First-principles data

Formula; System; Method; Remark; Result
α-quartz SiO2; Al_Si-Ge_Si, net spin 1 μB at charge 0 and 0 μB at charge -1; HSE06; "from an extrapolated curve; such barriers missed their lab check, and real ones can be far lower"; classical capture barrier from the configuration-coordinate curves (hole capture at charge -1) 0.16 eV
4H-SiC; N_C-N_i, on the hexagonal site of C, net spin 1 μB at charge +1 and 0 μB at charge 0, in a metastable form at charge +1; DD-r2SCAN; such barriers missed their lab check, and real ones can be far lower; "classical capture barrier from the configuration-coordinate curves (hole capture at charge 0) 0.01 eV; Marcus capture barrier (hole capture at charge 0) 0.01 eV"
α-Al2O3; Ni_i defect, net spin 1 μB at charge +3 and 2 μB at charge +2; HSE06; "the carrier changes its orbital on the way; such barriers missed their lab check, and real ones can be far lower"; "classical capture barrier from the configuration-coordinate curves (hole capture at charge +2) 0.12 eV; Marcus capture barrier (hole capture at charge +2) 0.13 eV"
c-In2O3; H_i-O_i, net spin 0 μB at charge +1 and 1 μB at charge 0, in a metastable form at charge +1; r²SCAN; "one charge is never the lowest (negative U); one vibration describes it poorly; the host also self-traps holes; such barriers missed their lab check, and real ones can be far lower"; classical capture barrier from the configuration-coordinate curves (hole capture at charge 0) 0.40 eV